Formula	Theory	Remark	ΔE<sub>ads</sub> relative to the free atom, after incorporation into or rearrangement of the surface [eV]
a single Rh adatom at a B step (with a triangular microfacet) of Al(111)	r2SCAN+rVV10	this method missed its lab check on metal adatoms; one such structure, met by chance	-7.347
lone C adatom on an octahedrally coordinated (1T) ZrS<sub>2</sub> monolayer	r2SCAN+rVV10	not checked against measurements; one such structure, met by chance	-4.044
single Ta adatom at a close-packed step of fcc Co(100)	RPBE	the same calculation in r2SCAN+rVV10 missed its lab check on metal adatoms; one such structure, met by chance	-7.043
lone N adatom on an octahedrally coordinated (1T) HfS<sub>2</sub> monolayer	r2SCAN+rVV10	not checked against measurements; may depend on the cell and k-mesh; one such structure, met by chance	-2.945
single manganese adatom at an A-type step, with its square microfacet, on Ag(111)	r2SCAN+rVV10	this method missed its lab check on metal adatoms; one such structure, met by chance	-2.833
single Sb adatom on Cl-terminated Si(111) (one Cl per surface Si atom)	r2SCAN+rVV10	not checked against measurements; one such structure, met by chance	-1.236
single hafnium adatom at an A-type step, with its square microfacet, on Cu(111)	r2SCAN+rVV10	this method missed its lab check on metal adatoms; one such structure, met by chance	-6.116